{"compound": "CsCl-type CaPd", "space_group": "Pm-3m", "method": "PET-MAD-S 1.6 (machine-learned potential)", "V/N [Å³/atom]": 21}
{"compound": "Mo2S2SeTe", "space_group": "P3m1", "system": "ε_[0001] = -1%, uniaxial", "method": "PBE0@PBE", "calculated smallest valence-to-conduction band gap at the same k-point [eV]": 1.772}